Computed values

At the RPBE-D3//r2SCAN+rVV10 level, Hf(NMe2)4 adsorbed on GaN(0001), with H on three in four of the top Ga atoms (coverage 0.95 per nm², intact) (remark: not checked against measurements; the slab has an unscreened polarization field; a bond of the surface opens) shows an energy of adsorption, negative when adsorption is favorable of -2.36 eV.
At the optB88-vdW//rev-vdW-DF2 level, O3 on Ru(10-15) in the presence of preadsorbed EtCp (1.8 ligands/nm²) (1.69 nm² cell) (remark: the same calculation in rev-vdW-DF2 missed its lab check on clean surfaces; includes a transfer of charge that depends on the cell, and is probably overstated; an adsorbed state may be short-lived; only a state on top of the layer, and a chemisorbed one may have been missed; it may split as it lands) shows an Ead (negative = bound) of -1.16 eV.
According to optB88-vdW//rev-vdW-DF2, Mo(C6H6)(CO)3 adsorbed on Mo(110) already carrying 1.7 C6H6 adsorbates per square nanometre (1.75 nm² cell) (remark: the same calculation in rev-vdW-DF2 missed its lab check on clean surfaces) has an Ead (negative = bound) of -5.18 eV.